DFT results

| crystal | space group | system | functional | remark | result |
|---|---|---|---|---|---|
| α-quartz SiO2 | P3221 | H substituting for O, 1 in 18 | r²SCAN | - | total spin magnetic moment of the cell 1 μ_B; largest local magnetic moment (spin contribution) 0.101 μ_B |
| (11-20) Ag1 Al1 surface | P-6m2, #187 | d_slab = 10.4 Å | r²SCAN | doubtful: it includes the strain energy of another functional's geometry | surface energy σ 0.93 J m⁻² |
| GaP (gallium phosphide) | R-3m, #166 | neutral P on the Ga site, (0001) biaxial strain ε = +0.75%, 28-atom cell, P-rich limit | r²SCAN | doubtful: it includes the strain energy of another functional's geometry | energy of formation 1.74 eV |
| tetragonal perovskite lead titanate | - | Bi incorporated on the Ti sublattice, 1/6 substitution | GGA-PBE | - | total spin magnetic moment of the cell 1 μ_B; largest local magnetic moment (spin contribution) 0.231 μ_B |
| Cu2Sb-type MnAlGe | P4/nmm | (100) surface, 7.7 Å film | GGA-PBEsol | - | electronic density of states near the Fermi level (within about 0.2 eV) 0.678 states/eV per atom; spin polarization ratio near the Fermi energy -14.53 %; largest local magnetic moment (spin contribution) 2.578 μ_B |
| InGaTe5 | I-4 | (100) surface, 15.9 Å film | r²SCAN | - | calculated electronic band gap 1.35 eV |
| TiSiN2O | P21 | Sc substituting for Ti, 16.7% Sc | r²SCAN | - | unit-cell edge length a 5.637 Å; lattice parameter b 5.028 Å; lattice parameter c 5.713 Å; doped-site bond distance d_avg, averaged over the 4 nearest neighbours 2.051 Å; relative change in mean atomic volume 1.777 % |
| C5 Hf2 W1 Zr2 | R-3m, #166 | - | GGA-PBE | - | electronic density of states near the Fermi level (within about 0.4 eV) 0.227 states/eV per atom |
| Al2 N6 Sc1 Y3 | C2, #5 | - | HSE | doubtful: it includes the strain energy of another functional's geometry | mixing energy relative to Sc2AlN3 and Y2AlN3 in the Immm structure 21.86 meV atom⁻¹ |
| Se4 Sn1 Ti1 | C2/m, #12 | two-dimensional structure, 1-layer | PET-OMAD-S (machine-learned potential) | doubtful: it includes the strain energy of another functional's geometry | formation energy -0.67 eV per atom |
| SnSiO4 | P-421m | (100) surface, 9.1 Å film | PW91 | - | electron affinity 5.60 eV |
| Al2 Li3 | - | film with its surfaces parallel to the (10-11) planes, thickness ≈ 11 Å, indexed as {411} in the underlying cubic cell | PBE+D3 | - | vacuum work function 3.25 eV |
| hcp Ru | P63/mmc | (0001) surface, 8.5 Å film | WC | doubtful: it includes the strain energy of another functional's geometry | surface energy σ 3.04 J m⁻² |
| AuAg6 | R-3 | (11-20) surface, 7.6 Å film | GGA-PBEsol | - | electronic density of states near the Fermi level (within about 0.2 eV) 0.251 states/eV per atom |
| W2B (ditungsten boride) | I4/mcm, #140 | (101)-oriented surface, d_slab = 3.6 Å | DFT-LDA | doubtful: it includes the strain energy of another functional's geometry | surface energy σ 3.85 J m⁻² |
| matlockite-type SrFCl | P4/nmm | - | DFT-LDA | - | directionally averaged hole effective mass (harmonic mean) 1.333 m_0 |
| (010) Ge1 O4 Ti1 surface | Cmmm, #65 | d_slab = 12.9 Å | GGA-PBEsol | - | electron affinity 6.42 eV |
| Al1 In1 Sb2 | I-42d, #122 | neutral In on the Sb site, 32-atom cell, chemical potentials of the pure elements | PBEsol+D3(BJ) | doubtful: it includes the strain energy of another functional's geometry | energy of formation 1.39 eV |
| (100) monoclinic aluminum niobate surface | - | d_slab = 11.7 Å | HSE | - | IP 8.76 eV |
| C3 Si13 | Pm, #6 | - | GGA-PBE | - | unit-cell edge length a 6.183 Å; lattice parameter b 3.541 Å; lattice parameter c 11.94 Å; angle β between the conventional lattice vectors a and c 90.00 degrees |
| Li2VO2F (lithium vanadium oxyfluoride) | C2/m, #12 | (110)-oriented surface, d_slab = 7.9 Å | r2SCAN+D3(BJ) | - | surface energy σ 1.49 J m⁻² |
| SnGe2SeTe2 | P3m1 | (11-20) surface, 4.2 Å film | GGA-PBEsol | - | calculated electronic band gap 0.87 eV |
| Ge3 Si2 Sn1 | I-4m2, #119 | - | PET-OMat-S (machine-learned potential) | - | elastic constant C44 48.20 GPa |
| (100) Al1 Bi1 W1 surface | I4mm, #107 | d_slab = 5.3 Å | GGA-PBE | - | vacuum work function 3.90 eV |
| Mg1 Na1 O4 V1 | Cmcm, #63 | - | GGA-PBE | - | formation energy -2.47 eV per atom |
| WTeSe | - | sheet | DFT-LDA | doubtful | vacuum work function 4.73 eV |
| Nb1 S8 Ta3 | - | two-dimensional structure | GGA-PBE | doubtful | electronic density of states near the Fermi level (within about 0.4 eV) 0.598 states/eV per atom |
| CoB (cobalt monoboride) | Pnma, #62 | (001)-oriented surface, d_slab = 3.9 Å | DFT-LDA | - | surface energy σ 3.70 J m⁻² |
| Bi1 Sb1 Se2 Te1 | R3m, #160 | two-dimensional structure, 2L | r2SCAN+rVV10 | - | IP 5.61 eV |
| As2 Ga3 In1 P2 | Fmm2, #42 | - | PBE+D4 | - | mixing energy relative to In2PAs and Ga2PAs in the P-4m2 structure 13.71 meV atom⁻¹ |
| TiHfCN | R3m | - | GGA-PBE | - | electronic density of states near the Fermi level (within about 0.2 eV) 0.311 states/eV per atom; mean Fermi velocity ⟨v_F⟩ 6.405 10⁵ m/s |
| α-tin monoxide | P4/nmm, #129 | two-dimensional structure, 2L | PBE+D3 | - | cleavage energy E_cl 0.42 J m⁻² |